DFT results

| Formula | Symmetry | Case | Theory | Remark | Result |
|---|---|---|---|---|---|
| TiO₂ in the rutile structure with Y on 2 of the Ti sites and 1 O site left vacant in 8 formula units | - | (101) layer lattice-matched by strain to MoO₂, lowest in energy of the arrangements tried, space group P1, parent rutile cell axes, single domain under constant strain at 0 K | GGA-PBEsol | the same calculation in r2SCAN+rVV10 missed its lab check; undoped rutile TiO2 comes out much too soft | lowest principal static permittivity 14.2; middle principal static permittivity 43.7; highest principal static permittivity 45.6 |
| clean RuAl(110) slab | - | Cl atom (bonded to P; one of 2 alike) of intact adsorbed PCl3, surface coverage 1.00 nm⁻² | PBEsol ΔSCF on r²SCAN+rVV10 geometries | its lab check passed, but had no case like this; at best metastable, as a reacted form is lower | core-level Cl 2p3/2 binding energy (from the Fermi level, calibrated to one measured line) 198.91 eV |
| diamond cubic Si | Fd-3m | interstitial C next to interstitial O, charge +1, Cs symmetry, local vibrational mode: the 2nd highest of 4 | r²SCAN | - | isotope shift of the harmonic wavenumber (¹³C in place of ¹²C at the defect's C) -22.1 cm-1; isotope shift of the harmonic wavenumber (³⁰Si in place of ²⁸Si at a Si 1.79 Å from the defect's C) -5.0 cm-1 |
| amorphous SiO₂ with 4.1×10¹⁴ OH/cm² | - | reaction [C2H3O2]* + Hf(NMe2)4 → NMe2* + [C2H3O2]Hf(NMe2)3 (Hf(NMe2)4 = tetrakis(dimethylamido)hafnium) at a full inhibitor layer of acetic acid (bound by AcOH + OH* → C2H3O2* + H2O; 3.4 per nm²), less one molecule per cell,, cell footprint 1.45 nm², gas pressure set to 10 Pa | transition-state theory on r²SCAN+rVV10 | not checked against measurements; an unconfirmed saddle; one patch of a glass that a learned potential made; the slab has a lower form; with estimated vibrations | log10 of the net rate per site in s⁻¹, ignoring competing reactions (150 °C) 0.3; log10 of the net rate per site in s⁻¹, ignoring competing reactions (250 °C) -0.8; log10 of the net rate per site in s⁻¹, ignoring competing reactions (350 °C) -1.5 |